With r²SCAN, we obtain for KEuW2O8 (C2/c) a largest on-site spin moment (sphere-integrated) of 5.92 Bohr magnetons.
With r²SCAN, we obtain for Ge1 Pd1 Pt1 (F-43m) an E_form of -0.44 eV atom⁻¹.
Calculations on Ca4 Mg1 N6 Si2 (Fddd) with r²SCAN shifted to the HSE06 gap yield a static refractive index n(0) of 2.13, a clamped-ion dielectric permittivity ε(∞) of 4.52, a n(589 nm) of 2.20, an optical birefringence (λ → ∞) of 0.018, a birefringence Δn at 589 nm of 0.029 and a V-number of 22.
Calculations on Al1 Ni1 Si1 Y2 (Imm2) with r²SCAN yield an Y local moment of 0.09 Bohr magnetons and a Ni local moment of -0.11 Bohr magnetons.
Calculations on Ag4 Ba1 In2 (I4/mcm) with r²SCAN yield a volume-specific absorption cross-section σ_abs/V of a small sphere in H₂O (400–700 nm) of 22 μm²/μm³ and a volume-specific absorption cross-section σ_abs/V of a small sphere in H₂O (700–1350 nm) of 7.4 μm²/μm³.
With r²SCAN+rVV10 shifted to the HSE06 gap, we obtain for Ag1 Bi5 Te8 (F-43m) a 589 nm absorption coefficient due to k-conserving transitions of 29 per μm and an ideal solar cell efficiency η (thickness L = 0.5 μm, direct absorption) of 25.4 %.
With r²SCAN, we obtain for Ca1 La3 Rh1 (Pm-3m) a ⟨V_Bader⟩(Ca) of 29.5 Å³, a ⟨V_Bader⟩(La) of 40.8 Å³ and a ⟨V_Bader⟩(Rh) of 34.6 Å³.
Calculations on Mg2 Rh2 Zn1 (P4/mbm) with r²SCAN yield a Bader partial charge averaged over Mg sites of 1.57 e, a Bader partial charge averaged over Rh sites of -1.58 e and a Bader partial charge averaged over Zn sites of 0.02 e.